1. As0.25Bi1.75S3 (Pnma, orthorhombic), configurationally random alloy: r2SCAN+rVV10 mean atomic volume 24.9 Å³/atom
2. AgMg2InS4 (I-42m, tetragonal), N_S: r2SCAN with HSE06 band edges zero-phonon line for electron capture in charge state 0 1.72 eV, Franck–Condon relaxation energy on electron trapping by the 0 charge state 0.36 eV, average phonon energy for electron capture in charge state 0 39 meV, HR factor S, lower limit (e⁻ capture, charge state 0) 9.3, classical electron capture barrier for charge state 0 1.25 eV, emission peak energy for radiative electron capture in charge state 0 1.35 eV